Experimentally, unstrained MnGeN2 (Pna21) has an ordered moment of 3.5 μB (for Mn, 298 K).
Task: estimate the DFT-PBE result for trigonal MnGeN2 in No. 156 (+1% (0001) biaxial strain) (remark: not the ground state).
Answer: mean Fermi velocity 2.540 10⁵ m/s, largest spin moment on one atom 2.684 μB and mean in-plane stress, positive in tension 0.248 GPa

Task: estimate the r²SCAN+D4 result for In2GaPAs2 in Cm (-1% biaxial strain in the (001) plane).
Answer: volume 25.0 Å³/atom

Q: What does DFT-PBE give for rhombohedral PbHgS2 in No. 160?
A: The hole mass (harmonic mean over directions) is 0.739 m_e.

Task: estimate the DFT (LDA) result for L12 NbRh3.
Answer: density of states within about 0.2 eV of the Fermi level 0.598 states/eV per atom and mean Fermi velocity 5.075 10⁵ m/s